Ca2NiPtN (P4/mmm) by PBEsol+DMFT → computed band gap 0.0 eV
stannous telluride (SnTe) (Pnma, no. 62), -1% biaxial strain in the (100) plane by r2SCAN+rVV10 → energy relative to the unstrained cell 1.593 meV/atom, mean in-plane stress, positive in tension -0.772 GPa
Al6Rh4NbTa (I4/mmm, no. 139) by r²SCAN (remark: without LO-TO splitting) → top optical phonon 403 cm-1
VTl3Se4 (I-43m, no. 217), +4.5% biaxial strain in the (111) plane, other dimensions held by GGA-PBEsol → energy relative to the unstrained cell 17.66 meV/atom, mean in-plane stress, positive in tension 2.000 GPa
AuPtRhHf (Pmmm, no. 47) by optB86b-vdW (remark: without LO-TO splitting) → top optical phonon 194 cm-1
AlIn2P2N (P3m1, no. 156) by GGA-PBEsol → computed band gap 0.0 eV
ZrAgAl (Amm2) by r2SCAN+SOC → density of states within about 0.4 eV of the Fermi level 0.607 states/eV per atom
Cd2Ba4Sb3P (Cm, no. 8) by GGA-PBEsol → mean electron mass 0.75 m_e
Zn3Hg2S5 (R3m, no. 160) by r²SCAN (remark: doubtful) → mean lattice thermal conductivity at 300 K 1.136 W/(m K), lattice thermal conductivity along the c axis at 300 K 0.322 W/(m K)
Al2Pd (Fm-3m, no. 225) by optB88-vdW (remark: without LO-TO splitting) → top optical phonon 265 cm-1
Cu3In2KP2 (R-3m, no. 166) by GGA-PBEsol (remark: without LO-TO splitting) → top optical phonon 353 cm-1
Au2AsPO8 (C2, no. 5), +1.2% uniaxial strain along [010] by DD-RSH-CAM → computed band gap 5.4 eV